First-principles data

## fluorinated monoclinic HfO2(001), with 7.6 bridging F per nm², then modified (added HF: 5.7 per nm²), recoil ejection of H2O from the surface, single trajectory, recoil energy 1.552 eV, whole H₂O group kicked along the outward surface normal, 1 O–Hf bond to the surface, group's O atom 0.31 Å below the topmost atom, 1.06 nm² cell, 0 K
r2SCAN molecular dynamics results
remark: may be off, as the trajectory didn't conserve energy well
largest displacement in the slab (as the H2O comes clear): 0.92 Å